SrIn2P2 (space group No. 166)
functional: HSE
lowest optical phonon at the zone centre (negative if imaginary): 63.25 cm⁻¹

Hf2SnPtSe8 (space group No. 10)
functional: optB86b-vdW
remark: doubtful: it includes the strain energy of another functional's geometry
formation energy: -0.78 eV/atom

In2Ga3N4Sb (space group No. 160)
functional: BEEF-vdW
volume: 17.3 Å³/atom

Y2ScPt6Pd3 (space group No. 12), (010) in-plane biaxial strain of +1.5%, no out-of-plane cell relaxation
functional: r²SCAN
mean distance to the nearest neighbour: 2.837 Å
shortest distance from Y to its first shell of neighbours: 2.855 Å
longest distance from Y to its first shell of neighbours: 2.943 Å

AlBNAs (space group No. 160)
functional: r²SCAN
lattice constant a: 3.250 Å
lattice constant c: 16.25 Å
density: 4.247 g/cm³
mean distance to the nearest neighbour: 1.796 Å
shortest distance from Al to its first shell of neighbours: 1.951 Å
longest distance from Al to its first shell of neighbours: 1.951 Å

LaYH4 (space group No. 123), m/n superlattice, m = 1, n = 1
functional: r2SCAN+SOC
volume: 13.4 Å³/atom

Zn2Si (space group No. 225)
functional: PET-MAD-S 1.6 (machine-learned potential)
formation energy: 0.14 eV/atom

B2AsBi (space group No. 115), using the B2AsSb cell parameters
functional: CAM-B3LYP
calculated band gap: 3.55 eV

ilmenite-type CaSnO3, uniaxial [11-20] strain of -1%
functional: HSE
calculated smallest direct gap: 5.157 eV
energy relative to the unstrained cell: 0.733 meV/atom
uniaxial stress, positive in tension: -1.743 GPa

InAlN2 (space group P3m1), +1% biaxial strain in the (11-20) plane
functional: HSE
calculated band gap: 1.95 eV
experiment: Al0.5In0.5N (alloy, wurtzite, P63mc): optical gap 2.56 eV (film, sputtered on sapphire, degenerate n-type 10^20-10^21 cm-3, Burstein-Moss shifted)

Ag2HgSnS3Se (space group No. 8), uniaxial [010] strain of +1%
functional: AM05
volume: 25.1 Å³/atom

Ga2SeS2 (space group Cm)
functional: optB88-vdW
remark: doubtful: it includes the strain energy of another functional's geometry
formation energy: -0.70 eV/atom